With PBEsol on HSE06 geometries, we obtain for O on N's site next to a vacancy of N in wurtzite AlN (space group P63mc) (charge -1, spin 1/2, about Cs symmetry, nucleus: Al with 4 N at 1.88 to 1.91 Å, 3.44 Å from the atom with the most spin, mean of 2 alike) (remark: the isotropic part lacks core polarization) an isotropic ²⁷Al hyperfine coupling a of 18.3 MHz and an axial ²⁷Al hyperfine coupling b (A∥ = a + 2b) of 1.16 MHz.

Calculations on an ordered monolayer of the phosphonic acid C12H24F3O3P (R-PO(OH)2 → RPO3H* + ½ H2, R = 12,12,12-trifluorododecyl) on clean W(110) single-crystal surface (molecular coverage 3.54 nm⁻², 1 per periodic cell) with BEEF-vdW on rev-vdW-DF2 geometries (remark: this kind of calculation missed its lab check; such changes were mostly too negative) yield a change in work function on coating of -1.29 eV.

With r2SCAN+rVV10//rev-vdW-DF2, we obtain for the reaction Ru(chd)(CO)3* → Ru(CO)3* + chd* on Ru/Si-terminated CsCl-type RuSi(110) (chd: 1,3-cyclohexadiene) (remark: the same calculation in rev-vdW-DF2 missed its lab check; the path may rise further; only an estimate, as no saddle converged) an activation barrier from the adsorbed reactant of 0.15 eV and an energy of the transition state relative to the gas-phase reactant of -0.61 eV.

With harmonic transition-state theory on rev-vdW-DF2, we obtain for the reaction AlCpI2* → AlI2* + (Cp)* on Al/Ni-terminated NiAl(110) (remark: this method missed its lab check on barriers) a log10 of the forward rate constant in s⁻¹ (200 °C) of 8.8, a log10 of the forward rate constant in s⁻¹ (300 °C) of 9.2, a log10 of the forward rate constant in s⁻¹ (400 °C) of 9.5, a log10 of the backward rate constant in s⁻¹ (300 °C, per site at unit coverages) of 9.8 and a log10 of the reaction probability per collision from the gas (300 °C) of 0.0.